First-principles data

DD-RSH-CAM gives a Na substitutional on Si in zircon-type ZrSiO<sub>4</sub> (remark: this charge state isn't settled) a distance from the Na atom to its nearest neighbour, O (charge +3) of 2.15 Å, a displacement of the Na atom from the lattice site (charge +3) of 1.69 Å, a distance from the Na atom to its nearest neighbour, O (charge +1) of 2.00 Å, a displacement of the Na atom from the lattice site (charge +1) of 1.50 Å, a distance from the Na atom to its nearest neighbour, O (charge 0) of 1.97 Å and a displacement of the Na atom from the lattice site (charge 0) of 1.45 Å.